compound; symmetry; system; functional; remark; result
pristine TiN(100); -; Ga atom (bonded to 3 C, and to N of the surface) of intact adsorbed GaEt3, adsorption density 0.86 nm⁻²; r2SCAN on r2SCAN+rVV10 geometries; -; net Bader charge of the gallium atom in the ground state 1.24 e
t-KNbO3(001) (space group P4mm) between TiC(001) electrodes in short circuit; -; 17 cation planes thick, ending in KO, rock-salt TiC strained to fit the film, abrupt single-domain model, at the interface that the polarization points toward; r2SCAN+rVV10; "not checked against measurements; the electrode is strained by up to 8.1%"; "density of atomic contacts across the interface between film-side O and electrode-side Ti 6.3 per nm²; smallest interatomic separation between film-side O and electrode-side Ti 1.93 Å; mean separation of film O and electrode Ti atoms in contact across the interface 1.93 Å; density of atomic contacts across the interface between film-side K and electrode-side Ti 31.7 per nm²; smallest interatomic separation between film-side K and electrode-side Ti 3.08 Å; mean separation of film K and electrode Ti atoms in contact across the interface 3.40 Å"
wurtzite ZnO; P6_3mc; zinc-site rhodium (Rh_Zn), net magnetization 1 μB (q = +2), 2 μB (q = +1); DFT-r2SCAN; "from an extrapolated curve; such values missed their lab check"; "energy released on relaxing charge state +2 from the equilibrium geometry of charge state +1 to its own 0.68 eV; Huang-Rhys parameter for charge state +2, from the relaxed geometry of charge state +1 20"
H3O⁺-mediated Si–O bond hydrolysis in Si(OH)2F–OSiH3 (SiO2 cluster model) in aqueous solution; -; 1 further explicit water, etchant at 1 mol/L, associative path; LC-ωPBE-D3(BJ)/SMD//B3LYP-D4; "this method missed its lab check; the change with temperature is unreliable; a structure keeps a stray imaginary mode; with so few waters the separated reactants lie too high, so the etchant seems too reactive"; "base-10 logarithm of the per-bond Eyring rate in s⁻¹ at 80 °C and an etchant concentration of 1 mol L⁻¹ -0.9; base-10 logarithm of the per-bond Eyring rate in s⁻¹ at 160 °C and an etchant concentration of 1 mol L⁻¹ 0.2"
AlIr; Pm-3m; oxygen interstitial (O_i); DFT-r2SCAN; -; "defect relaxation volume (216-site supercell) 12.3 Å^3; d_min(defect–Al) 1.80 Å; net atomic charge of the O defect atom from Bader analysis -1.49 e"
Rh vacancy on Rh-terminated Pnma Rh2Si(100); -; unreconstructed surface, lowest-energy termination; PBEsol + transition-state theory with r2SCAN vibrations; "the same calculation in r2SCAN missed its lab check on pure metals' adatoms; a lower form of the defect may exist"; "log10 of the surface-defect hopping diffusivity in cm²/s at 300 °C, parallel to [010] -7.6; log10 of the mass-transfer surface diffusivity δ_s·D_s in cm^3/s along [010] at 100 °C, stoichiometric composition -20.8; log10 of the mass-transfer surface diffusivity δ_s·D_s in cm^3/s along [010] at 300 °C, stoichiometric composition -17.4; log10 of the mass-transfer surface diffusivity δ_s·D_s in cm^3/s along [010] at 400 °C, stoichiometric composition -16.4"
amorphous 1:2:1 indium-gallium-zinc oxide; -; In atom (bonded to 6 O at 2.03 to 2.49 Å), undefected host, quenched structure no. 3; HSE06 on r2SCAN geometries; "such values missed their lab check, which had only other elements; a learned potential made the glass"; C_Q (e²qQ/h) of ¹¹⁵In -432 MHz
insertion channel of the gas-phase SiH2 + SiCl4 reaction leading to SiH2ClSiCl3; -; -; CCSD(T)//ωB97X-D3(BJ); the same calculation in ωB97M-V missed its lab check on activation energies; 298 K activation enthalpy for the singlet channel measured from the separated-reactant asymptote 3.6 kJ mol⁻¹
m-ZrO2; -; fluorine interstitial complexed with a hydrogen interstitial (F_i–H_i), charge -1, spin 1/2, about C1 symmetry, nucleus: Zr with 7 O at 2.08 to 2.27 Å, 3.24 Å from the atom with the most spin; DD-PBE0 on HSE06 geometries; this charge is never the stable one; Voronoi spin population of the atom 0.140 electrons
(110) face of silicon in which every outermost atom carries one hydrogen atom; -; reaction Si-H* + MoO2Cl2 → Si-MoO2Cl* + HCl, 1.25 nm² slab cell, gas phase at 10 Pa; transition-state theory on HSE06-D3(BJ)//r2SCAN+rVV10; "r2SCAN+rVV10 missed its lab check on sticking probabilities; a higher saddle may lie on the way; a spin crossing wasn't calculated; from a constrained structure, not a true saddle; with estimated vibrations"; "Arrhenius parameter E_a for the rate constant from the adsorbed state at 250 °C 0.71 eV; log10 of the rate constant from the adsorbed state in s⁻¹ at 250 °C 5.0; log10 of the reactive sticking coefficient at 250 °C -7.5"
adsorbate-free CoSi2(111) cut to expose an intact Si-Co-Si sandwich layer; -; N atom (bonded to 2 C and Si, and to Si of the surface) of intact adsorbed SiMe3(NMe2), adsorption density 0.91 nm⁻²; RPBE ΔSCF on r2SCAN+rVV10 geometries; its lab check passed, but had no case like this; N 1s binding energy (referenced to the Fermi level, calibrated to one measured line) 399.61 eV
a-SiO2 (4.1 OH/nm²); -; "band of the bend of OH bonded to Si (mixed with the Si-O stretch of OH bonded to Si; motion of the slab's own bonds; the 4th highest in wavenumber of 4 such; one mode per cell) at the reacting site before the step O-H* + SiMe3(NMe2) → O-SiMe2(NMe2)* + CH4, 1.5 nm² per periodic cell"; r2SCAN+rVV10; "one small patch, and a learned potential made the glass; less sure, as it couples to atoms that were held"; contribution of the assigned motion to the band 61 %